- BaPb4SrTe6 [C2/m], -3.6% [010] uniaxial strain, lateral dimensions fixed: DFT (r2SCAN) energy relative to the unstrained cell 10.62 meV/atom, uniaxial stress, positive in tension -2.633 GPa
- Sb2Se2Te [R3m], +2.4% [1-100] uniaxial strain: DFT-LDA energy relative to the unstrained cell 3.112 meV/atom, uniaxial stress, positive in tension 1.575 GPa
- Au3Cu [I4/mmm], (100) plane strained biaxially by +1.2%: PET-OMAD-S (machine-learned potential) energy relative to the unstrained cell 0.854 meV/atom, mean in-plane stress, positive in tension 0.701 GPa
- GaInSe2 [P3m1], +1.5% [11-20]/[0001] shear strain: rVV10 energy relative to the unstrained cell 0.188 meV/atom, shear stress 0.143 GPa
- BrFOSn2 [Cmme], +3.6% [010]/[001] shear strain: SevenNet-l3i5 (machine-learned potential) energy relative to the unstrained cell -1.004 meV/atom, shear stress 0.116 GPa
- Cd3Mg3Se2Te4 [P3m1], (0001) plane strained biaxially by -0.5%: DFT (r2SCAN) energy relative to the unstrained cell 0.361 meV/atom, mean in-plane stress, positive in tension -0.366 GPa
- Li2STe3Tl2 [C2], (001) plane strained biaxially by -0.5%: DFT (PBEsol) energy relative to the unstrained cell 0.182 meV/atom, mean in-plane stress, positive in tension -0.192 GPa
- rhombohedral indium zinc sulfide, (0001) plane strained biaxially by +1%: PET-OMAD-S+D3(BJ) (machine-learned potential) energy relative to the unstrained cell 1.503 meV/atom, mean in-plane stress, positive in tension 1.095 GPa